Simulation summary

formula	space group	case	theory	remark	result
quadruple perovskite LuFe₄Cu₃O₁₂	-	neutral O-site vacancy, 40-atom supercell	r2SCAN+rVV10	doubtful	near-Fermi-level density of states (DOS, window half-width ≈ 0.4 eV) 0.243 states/eV per atom; spin polarisation in the vicinity of the Fermi level -1.06 %; net spin magnetic moment per cell 29.87 μ_B; largest local magnetic moment (spin contribution) 3.696 μ_B
TaNb2W3	P4/mmm	(110) surface, 9.1 Å film	vdW-DF-cx	doubtful: it includes the strain energy of another functional's geometry	specific surface energy 3.22 J/m2
strontium ruthenium nickel silicide SrRuNiSi₂	I4̄m2	(100)-oriented surface, film thickness 8.0 Å	GGA-PBEsol	-	electron work function 3.92 eV
LaBi₃ intermetallic	-	thin (100)-oriented layer, ~9 Å thick ({110} of the parent tetragonal lattice), outermost Bi replaced by Mg	GGA-PBEsol	-	electron work function 3.43 eV
Sr3Ca2Al5Sn	P-6m2	-	r²SCAN	-	near-Fermi-level density of states (DOS, window half-width ≈ 0.4 eV) 0.373 states/eV per atom
rhodium cobalt antimonide Rh₂CoSb	I4/mmm	(100)-oriented surface, film thickness 3.9 Å	GGA-PBEsol	-	electron work function 4.59 eV
TaRuRhGa intermetallic	I4̄m2	(100)-oriented surface, film thickness 4.1 Å	HSE	-	near-Fermi-level density of states (DOS, window half-width ≈ 0.2 eV) 0.664 states/eV per atom
RhPt₃ intermetallic	P4/mmm	(110)-oriented surface, film thickness 3.9 Å	MACE-MPA-0 (machine-learned potential)	-	specific surface energy 2.03 J/m2
RuRh₅Al₆ intermetallic	Immm	-	DFT-LDA	-	computed bandgap 0.00 eV
InGeTe₃	P3̄1m	nanosheet, number of layers: 2	rVV10	doubtful	directionally averaged hole effective mass (harmonic mean) 0.195 m₀
CuAg₃Hg₂Sn₂Te₈	C2	-	HSE	-	computed bandgap 0.29 eV
(112̄0)-oriented Ta₂CN surface	P6̄m2	film thickness 7.4 Å	HSE	doubtful: it includes the strain energy of another functional's geometry	specific surface energy 2.98 J/m2
yttrium zinc germanide Y₂Zn₆Ge₃	P6̄2m	(101̄0)-oriented surface, film thickness 6.5 Å	vdW-DF-cx	-	near-Fermi-level density of states (DOS, window half-width ≈ 0.2 eV) 0.426 states/eV per atom
La₂Ta₂O₅Se₂	I4/mmm	neutral Ta-site vacancy, 33-atom supercell	r²SCAN	-	near-Fermi-level density of states (DOS, window half-width ≈ 0.4 eV) 0.091 states/eV per atom
(112̄0)-oriented B₂PSb surface	R3m	film thickness 8.6 Å	HSE	-	electron affinity (EA) 4.46 eV
HfTiNbPd intermetallic	P4mm	(110)-oriented surface, film thickness 4.6 Å	r2SCAN+D3(BJ)-ATM	-	specific surface energy 2.16 J/m2